rev-vdW-DF2 run on ordered SnS0.75Se0.25 (space group Pm) finished: average volume per atom = 25 Å^3/atom